Formula & Space group & Case & Theory & Remark & Result \\
\hline
splitting of surface-bound HCHO into surface-bound CH₂ and O on the molybdenum (110) surface already carrying 2.3 ethylcyclopentadienyl ligands per square nanometer & - & 1.75 nm² cell & optB88-vdW//rev-vdW-DF2 & the same calculation in rev-vdW-DF2 missed its lab check on clean surfaces' barriers; the clean surface's cell may differ in width & change in apparent activation energy relative to the clean surface, both measured from the gas phase 0.09 eV \\
amorphous Ga-Zn oxide (Ga:Zn = 1:2) & - & O atom (bonded to 4 Zn at 1.90 to 2.01 Å), defect-free, quenched sample 5 & r2SCAN with semicore states & such values missed their lab check; a learned potential made the glass & electric quadrupole coupling constant C_Q of the O-17 nucleus -1.30 MHz \\
a-HfO₂/a-In₃GaZn₂O₈ stack & - & O atom (bonded to 4 Hf at 2.03 to 2.42 Å; 4.8 Å into the amorphous HfO2 from the interface) in a stack & HSE06 ΔSCF & atoms' shifts narrowly missed their lab check; one small model of the interface & O 1s core-electron binding energy shift (ΔCEBE), with the a-HfO₂ interior average set to zero 0.23 eV \\
diamond (C) & - & Se_C defect, net spin 1 μB at charge -1 and 0 μB at charge -2, in a metastable form at charge -1 & DD-r2SCAN & - & transition level ε(2-/1-) measured from the VBM 5.11 eV; transition level ε(2-/1-) measured down from the CBM 0.48 eV \\
(101) surface of α-cristobalite SiO₂ with 4.9 Q³ silanols per nm² & - & reaction O-SiH(NMe2)2* + H2O → O-Si(NMe2)2(OH)* + H2 (co-reactant's ligand exchange; following O-H* + SiH(NMe2)3 → O-SiH(NMe2)2* + HNMe2; the grafted Si is bonded to one O of the surface), 1.63 nm² cell & transition-state theory on HSE06-D3(BJ)//r2SCAN+rVV10 & r2SCAN+rVV10 missed its lab check on barriers; a higher saddle may lie on the way & log10 of the pseudo-first-order rate constant (s⁻¹) for reaction of a free site with the gas at 1 Torr and 100 °C -12.5; log10 of the pseudo-first-order rate constant (s⁻¹) for reaction of a free site with the gas at 1 Torr and 200 °C -9.6; log10 of the pseudo-first-order rate constant (s⁻¹) for reaction of a free site with the gas at 1 Torr and 300 °C -7.7; log10 of the pseudo-first-order rate constant (s⁻¹) for reaction of a free site with the gas at 1 Torr and 400 °C -6.3; decadic logarithm of the unimolecular rate constant (s⁻¹) for reaction of the adsorbed complex at 100 °C -10.1; decadic logarithm of the unimolecular rate constant (s⁻¹) for reaction of the adsorbed complex at 200 °C -5.4 \\
Si-Si bond breaking in SiF-Si by HF₂⁻/NH₄⁺ in water, corner site, ten-atom Si cage with H termination, (111)-face cluster model & - & 3 further explicit waters, etchant at 1 mol/L, its parts already together, associative path & PBE0-D3(BJ)/SMD//B3LYP-D4 & this method missed its lab check & Gibbs energy of activation at 25 °C taken as the largest increase from the reactants or any preceding minimum 93.5 kJ/mol; per-bond log10 TST rate (rate in s⁻¹) for 1 M preassociated etchant at T = 25 °C -3.6 \\
diamond cubic Si & Fd-3m & Se on Si's site next to Te on Si's site, charge +1, spin 1/2, about C3v symmetry, nucleus: Si with 3 Si at 2.33 to 2.35 Å and 1 Te at 2.57 Å, 4.83 Å from the atom with the most spin, mean of 3 alike & r2SCAN on HSE06 geometries & probably depends on the cell's size; sensitive to the k-mesh; the isotropic part lacks core polarization & isotropic hyperfine constant a(²⁹Si) -3.13 MHz; anisotropic HF interaction constant b for ²⁹Si (defined by A∥ = a + 2b) -1.46 MHz \\
amorphous In-Ga-Zn oxide (In:Ga:Zn = 2:1:2) & - & In atom (bonded to 5 O; to 4 O without the defect; 2.67 Å from the defect) at two interstitial H from a split H2 (charge 0; as one H on metal and a hydroxyl; the metals nearest to either H are Zn at 1.6 Å, In at 2.7 Å, In at 2.8 Å, Zn at 2.8 Å and In at 3.1 Å) & LAK on r2SCAN geometries & such values missed their lab check, which had only other elements; a learned potential made the glass & ¹¹⁵In quadrupolar coupling constant C_Q -403 MHz \\